MgTeO<sub>3</sub> in Pnma by r2SCAN → electron effective mass along c 0.85 m0, m<sub>e</sub>* along b 0.96 m0, electron effective mass m<sub>e</sub>* along the a direction 0.98 m0
VThO<sub>4</sub>Br in C2/m by r2SCAN + spin-orbit coupling → spin-orbit-induced spin splitting in the valence band 0.00 meV, spin-splitting parameter α of the valence band 0.00 eV Å, conduction band spin-splitting energy 0.00 meV, spin-splitting parameter α of the conduction band 0.00 eV Å
AlNaK<sub>2</sub>O<sub>3</sub> in Cmme by r2SCAN → electron density-of-states effective mass 0.44 m0, conduction band effective density of states N<sub>c</sub> at 300 K 7.3e+18 cm^-3, energy offset of the second conduction band from the first 1.85 eV, effective mass of a hole (m*<sub>h</sub>) 3.5 m0, m<sub>dh</sub>* 3.3 m0, N<sub>v</sub> at 300 K 1.5e+20 cm^-3
IrCrSrO<sub>6</sub> in P312 by r2SCAN → volume per atom 13.4 Å3/atom
Cr<sub>3</sub>O<sub>8</sub> in C2/m by r2SCAN+U+rVV10 → hole eff. mass (2° from bc-plane normal) 3.8 m0, b-axis hole effective mass 7.2 m0, hole mass 2° off the c-axis 50 m0
ZnAu<sub>3</sub>Ba<sub>8</sub> in R-3m by r2SCAN+rVV10 → closest Ba–Au contact distance 3.25 Å, closest Ba–Zn contact distance 3.33 Å
La<sub>2</sub>Se<sub>2</sub>S in Cmc2<sub>1</sub> by r2SCAN+rVV10 → formation enthalpy -2.34 eV/atom
InNaGeS<sub>4</sub> in Cmcm by r2SCAN+rVV10 → EFG V<sub>zz</sub> (Na) -0.63 ×10²¹ V/m², η<sub>Q</sub>(Na) 0.63, magnitude of the Na quadrupole coupling constant 1.57 MHz, highest-frequency Na NQR line 0.838 MHz, EFG V<sub>zz</sub> (In) 6.65 ×10²¹ V/m², η<sub>Q</sub>(In) 0.08
SnInV<sub>4</sub>C<sub>2</sub> in P-6m2 by r2SCAN → shear elastic modulus 94.7 GPa, Young's modulus 234 GPa, Poisson's coefficient ν 0.23, calculated density 7.18 g/cm³, hydrostatic bulk modulus 146 GPa, universal anisotropy 0.02
CuNiNb in P6/mmm by r2SCAN → Nb 4d electron count per atom (filled states) 4.5, mean energy of the filled niobium 4d states measured from the Fermi level -2.39 eV, Ni 3d electron count per atom (filled states) 8.8, mean energy of the filled nickel 3d states measured from the Fermi level -1.67 eV, Cu 3d electron count per atom (filled states) 9.7, mean energy of the filled copper 3d states measured from the Fermi level -3.26 eV
Sn<sub>4</sub>Cu in I4/mmm by r2SCAN → mean Bader atomic volume of copper 15.3 Å3, mean Bader atomic volume of tin 27.3 Å3
C<sub>20</sub>H<sub>22</sub>F<sub>4</sub>O<sub>6</sub>S<sub>2</sub> in C2 by HSE06 → computed band gap 5.24 eV
Nb<sub>2</sub>ScGe<sub>2</sub> in P4/mbm by r2SCAN → real permittivity ε′ at 633 nm 6.5, imaginary part of the relative permittivity at 633 nm 23
CsRbGa2As2O7 in Imm2 by r2SCAN → O 2p electron count per atom (filled states) 5.0, O 2p-band center vs. VBM (occupied states) -2.67 eV
SrZn2Si2 in I4/mmm by r2SCAN → electronic density of states at the Fermi level N(E<sub>F</sub>) 0.16 per eV per atom
Ga<sub>2</sub>InRh<sub>3</sub> in P4/mmm by r2SCAN → magnitude of the Ga quadrupole coupling constant 3.18 MHz, highest-frequency Ga NQR line 1.59 MHz
EuPSe3 in P21/c by r2SCAN+rVV10 → elastic modulus c<sub>44</sub> 27.8 GPa, elastic modulus c<sub>55</sub> 24.0 GPa, elastic modulus c<sub>66</sub> 19.2 GPa, elastic modulus c<sub>15</sub> -2.9 GPa, elastic modulus c<sub>25</sub> 0.8 GPa, elastic modulus c<sub>35</sub> 1.5 GPa
C<sub>14</sub>H<sub>15</sub>NO<sub>4</sub> in P-1 by r2SCAN+rVV10 → volume per atom 8.4 Å3/atom
Ba3CrHf2O9 in C2/m by r2SCAN+U → Ba 5p electron count per atom (filled states) 5.9, Ba 5p-band center vs. VBM (occupied states) -10.61 eV, Cr 3d electron count per atom (filled states) 3.9, Cr 3d-band center vs. VBM (occupied states) -2.86 eV, Hf 5d electron count per atom (filled states) 1.8, Hf 5d-band center vs. VBM (occupied states) -3.20 eV
PaYLiS<sub>4</sub> in Imma by r2SCAN+rVV10 → closest Li–S contact distance 2.55 Å, closest Pa–S contact distance 2.72 Å, closest Y–S contact distance 2.73 Å
SnIn<sub>5</sub>La<sub>2</sub> in Pbam by r2SCAN → formation enthalpy -0.60 eV/atom
ZrLiKTe<sub>3</sub> in P2<sub>1</sub>/m by r2SCAN+rVV10 → formation enthalpy -1.17 eV/atom
NiPtGa in Pnma by r2SCAN → ω<sub>p</sub> 4.03 eV, Fermi velocity v<sub>F</sub> (rms) 4.07 ×10⁵ m/s, ρ<sub>0λ</sub> product 13.8 ×10⁻¹⁶ Ω m², plasma frequency along the direction where it is lowest 2.55 eV, largest principal value of ω<sub>p</sub> 5.11 eV, best-axis ρλ 10.2 ×10⁻¹⁶ Ω m²
W<sub>7</sub>O<sub>25</sub>P<sub>2</sub> in P2<sub>1</sub>/c by r2SCAN+U → mean Bader atomic volume of tungsten 8.8 Å3, mean Bader atomic volume of phosphorus 2.8 Å3, mean Bader atomic volume of oxygen 15.2 Å3